First-principles data

Calculations on La4RuAu3 in Pmm2 with DFT-HSE06 yield a density of states within about 0.4 eV of the Fermi level of 0.591 states/eV per atom. With HSEsol, we obtain for an As_Si center (site 3 of 3) in ordered Ge2.5Si1.5C3 in Cm, monoclinic (1 in 9) a density of states within about 0.4 eV of the Fermi level of 0.126 states/eV per atom.